First-principles data

Q: What does r2SCAN with HSE06 band edges give for niobium on the tungsten site (Nb_{W}) in WMoO6 in No. 38 (optimal growth conditions for forming the defect)?
A: The formation energy (charge -1, Fermi level at VBM) is 2.49 eV.